Simulation summary

We ran TASK on La replacing Si near the interface of an amorphous La₂O₃ layer on amorphous SiO₂ (6.1 Å from interface 1 in a-SiO₂, coordinated by 4 O) (remark: one site in one model; shallow levels aren't counted) and found that its lowest-formation-energy charge state across the whole amorphous La₂O₃ band gap is -1 e.